First-principles data

Cu (fcc) sigma-9 (114)[1$\bar{1}$0] symmetric tilt boundary containing Zn, areal solute density 1/1.08 nm⁻² by RPBE (remark: the same calculation in r2SCAN missed its lab check) → segregation energy at the most stable site, relative to a substitutional site in bulk Cu (negative = favorable segregation) -0.08 eV